Simulation summary

HSE06 hybrid DFT gives ScInAl6N8 [C2/m] a calculated largest Eg near the Fermi energy of 3.211 eV and a calculated E_gap (HOMO-LUMO) of 3.211 eV.
r2SCAN+SOC predicts that Te substituting for Se (next to 4 Cd) in Cd2ZnS2Se [R3] (1 in 4) (remark: doubtful: it includes the strain energy of another functional's geometry) has a substitution energy of 0.84 eV.
WC gives La2Au6Al [P-3m1] an electronic DOS in a window of about ±0.2 eV centered on the Fermi energy of 0.441 states/eV per atom.
r2SCAN meta-GGA predicts that a neutral missing selenium atom (v_Se) (next to 1 Cd and 3 Hg) in Cd6HgS5Se2 [R3m] (42-atom cell, μi = μi(pure element)) has a defect formation energy of 1.65 eV.
HSE06 hybrid DFT gives a neutral zirconium self-interstitial (Zr_i) in Zr4InN [P2/m] (24-atom cell, μi = μi(pure element)) (remark: doubtful: it includes the strain energy of another functional's geometry) a defect formation energy of 5.21 eV.
r2SCAN meta-GGA gives the (101) surface of W2B [I4/mcm] (7.2 Å film) a mean nearest-neighbour distance of 2.280 Å, a distance between the top and bottom atomic planes of the slab of 5.578 Å and a minimum interatomic distance of 2.106 Å.
r2SCAN meta-GGA predicts that Y6GaSb2 [P-62m] has a volume per atom of 28.0 Å3/atom.
r2SCAN meta-GGA gives a lead-on-tin substitution (Pb_Sn) (site 1 of 7) in Co2Sn13 [P-1] (sublattice concentration 1/26) an electronic DOS in a window of about ±0.4 eV centered on the Fermi energy of 0.397 states/eV per atom.